DFT results

formula & case & theory & remark & result \\
\hline
reaction Ta((CH3)3CN)(N(CH3)2)2N* + H* → Ta((CH3)3CN)(N(CH3)2)N* + HN(CH3)2* on N-terminated ε-TaN(10-11) & - & r2SCAN+rVV10//rev-vdW-DF2 & this method puts whole depositions too far uphill & reaction energy E$_{rxn}$, non-interacting separate adsorbates -0.09 eV \\
α-cristobalite SiO$_2$(101) surface with 2.4 OSi(CH3)3 and 2.4 OH groups per nm² & C atom (in a molecule with no bond to the surface; bonded to 3 H and N; one of 6 alike) of intact adsorbed HfCp(NMe2)3, adsorbed at an areal density of 0.61/nm² & HSE06 ΔSCF on r2SCAN+rVV10 geometries & its lab check passed, but had no case like this; one of several forms of this termination & C 1s core ionization energy (relative to the vacuum level of the surface with no adsorbate, calibrated using one experimental peak) 290.03 eV \\
product complex of the gas-phase protolysis MoHCp(CO)3 + HCl → MoHCl(CO)3 + CpH & spin singlet & ωB97X-D3(BJ) & - & separation of the hydrogen and carbon atoms between which the reaction forms a bond 1.10 Å; Mayer bond order of the H–C bond formed in the reaction 0.94 \\
GB diffusion of In in the Σ5 (210)[001] symmetric tilt GB of fcc Ir & - & PBEsol & the same calculation in r2SCAN missed its lab check & Arrhenius activation energy for diffusion along [001], including any point-defect formation term 3.31 eV; Arrhenius activation energy for diffusion along [1-20], including any point-defect formation term 3.46 eV; minimum activation energy over directions, referenced to bulk diffusion -0.97 eV; segregation-corrected activation energy difference, Q$_{gb}$ + E$_{seg}$ − Q$_{bulk}$ (easiest direction) -2.15 eV \\